Computed values

[LAK on r2SCAN geometries] amorphous InGaZnO4 generated with a cooling rate of 3 K/ps, H atom (neighbours In at 1.95 Å (which has 5 O), In at 2.02 Å (6 O); nearest O at 2.57 and 2.63 Å) at an O vacancy holding one H (charge +1; as H on metal; the missing O was bonded to 3 In and 1 Zn; nearest metals In at 2.1 Å, In at 2.1 Å, In at 2.5 Å, Zn at 2.7 Å and Ga at 3.1 Å) (remark: such values missed their lab check, which had only other elements; a learned potential made the glass): quadrupole coupling C_Q of ²H = 0.051 MHz, field-gradient asymmetry η = 0.11